Simulation summary

compound, symmetry, method, volume per atom [Å^3/atom]
MgIr₆P₄, "P-6m2, hexagonal", r²SCAN, 14.1